Zr6C5O in C2/m, (010) surface, 4.9 Å film by DFT-LDA (remark: doubtful: it includes the strain energy of another functional's geometry) → specific surface energy 4.2 J/m^2
Hf8C2N3 in C2/m, (1 0 0) surface, 10.5 Å thick by r²SCAN+SOC (remark: doubtful: it includes the strain energy of another functional's geometry) → specific surface energy 3.0 J/m^2
alpha-TeVO4, (0 0 1) surface, 12.1 Å thick by r²SCAN+rVV10 (remark: doubtful: it includes the strain energy of another functional's geometry) → specific surface energy 0.7 J/m^2
Mg7Sn in I4/mmm, (100) surface, 6.7 Å film by optB88-vdW (remark: doubtful: it includes the strain energy of another functional's geometry) → specific surface energy 0.8 J/m^2
In3B2PAs4 in Imm2, (010) surface, 7.6 Å film by PET-OMat-S (machine-learned potential) → specific surface energy 0.4 J/m^2
SnGe4Se2Te3 in R3m, (11-20) surface, 6.2 Å thick by DFT (PBEsol) (remark: doubtful: the cell's symmetry or starting geometry may have kept it from a lower structure) → specific surface energy 0.4 J/m^2
Ag4SnSb in P4/mmm, (1 1 0) surface, 5.2 Å thick by DFT (PBEsol) → specific surface energy 0.5 J/m^2
FeIr2 in C2/m, (1 0 0) surface, 14.0 Å thick by HSE12s (remark: not the ground state; doubtful: it includes the strain energy of another functional's geometry) → specific surface energy 2.7 J/m^2
TlGeI3 in Pnma, (010) surface, 6.5 Å film by hybrid DFT (HSE06) → specific surface energy 0.1 J/m^2
Ti3ZnAl2 in P4/mmm, (1 0 1) surface, 10.8 Å thick by vdW-DF2 (remark: doubtful: it includes the strain energy of another functional's geometry) → specific surface energy 1.6 J/m^2
MgCu2SnSe4 in Pmn2_1, (0 1 0) surface, 14.0 Å thick by optB88-vdW (remark: doubtful: it includes the strain energy of another functional's geometry) → specific surface energy 0.7 J/m^2
NaICl2 in P6_3/mmc, (10-10) surface, 15.2 Å thick by hybrid DFT (HSE06) → specific surface energy 0.1 J/m^2
BaAg4Sb2 in P4_2/mnm, (1 0 0) surface, 12.7 Å thick by MS-B86bl (remark: doubtful: it includes the strain energy of another functional's geometry) → specific surface energy 0.4 J/m^2
Ba2AuO2I in R-3m, (11-20) surface, 4.3 Å thick by revTPSS (remark: doubtful: it includes the strain energy of another functional's geometry) → specific surface energy 0.4 J/m^2
Na2HgF4 in C2/m, (0 1 0) surface, 5.1 Å thick by DFT (PBEsol) → specific surface energy 0.4 J/m^2
CaCu2As2 in P4/nmm, (1 0 0) surface, 8.2 Å thick by hybrid DFT (HSE06) (remark: doubtful: it includes the strain energy of another functional's geometry) → specific surface energy 0.8 J/m^2